Simulation summary

dried amorphous SiO2, with strained, exposed Si and 1.4 free OH per nm², reaction AsH3 → AsH2* + H* (opening one of the surface's Si-O bonds), 1.45 nm² cell, gas at 10 Pa by transition-state theory on ωB97M-V//r²SCAN+rVV10 (remark: r2SCAN+rVV10 missed its lab check on sticking probabilities; one patch of a glass that a learned potential made; the product can fall back, so it assumes a further step that takes 1 s; the slab has a lower form; with estimated vibrations) → log10 of the site-normalized net reaction rate in s⁻¹ at 150 °C, with competing channels neglected -11.8, log10 of the site-normalized net reaction rate in s⁻¹ at 250 °C, with competing channels neglected -9.4, log10 of the site-normalized net reaction rate in s⁻¹ at 350 °C, with competing channels neglected -7.8, log10 of the site-normalized net reaction rate in s⁻¹ at 450 °C, with competing channels neglected -7.3
non-crystalline Si3N4 with 4.3 surface NH2 and 4.3 surface NH per square nanometer, reaction N-H* + Ru(tmm)(CO)3 → N-Ru(CO)3(tmm·H)* (Ru(tmm)(CO)3 = tricarbonyl(trimethylenemethane)ruthenium) at a full inhibitor layer of 1,2,4-triazole (bound by triazole + NH2* → C2H2N3* + NH3; 3.4 per nm²), less one molecule per cell,, 1.16 nm² cell, gas at 10 Pa by transition-state theory on ωB97M-V//r²SCAN+rVV10 (remark: not checked against measurements; its edge-sharing tetrahedra may be unusually reactive; one patch of a glass that a learned potential made; the product can fall back, so it assumes a further step that takes 1 s; the slab has a lower form; with estimated vibrations) → log10 of the site-normalized net reaction rate in s⁻¹ at 150 °C, with competing channels neglected -15.1, log10 of the site-normalized net reaction rate in s⁻¹ at 250 °C, with competing channels neglected -14.7, log10 of the site-normalized net reaction rate in s⁻¹ at 350 °C, with competing channels neglected -14.5
bare Ru(0001) surface, reaction MoO2Cl2 → MoO2Cl* + Cl* at a full inhibitor layer of butylphosphonic acid (bound by BuPO3H2 → PC4H10O3* + ½ H2; 5.7 per nm²), less one molecule per cell,, 1.57 nm² cell, gas at 10 Pa by transition-state theory on optB88-vdW//r²SCAN+rVV10 (remark: not checked against measurements; from a constrained structure, not a true saddle; the product can fall back, so it assumes a further step that takes 1 s; the reference layer relaxed to a lower form; with estimated vibrations) → log10 of the site-normalized net reaction rate in s⁻¹ at 250 °C, with competing channels neglected -2.8, log10 of the site-normalized net reaction rate in s⁻¹ at 400 °C, with competing channels neglected -2.2, log10 of the site-normalized net reaction rate in s⁻¹ at 550 °C, with competing channels neglected -3.0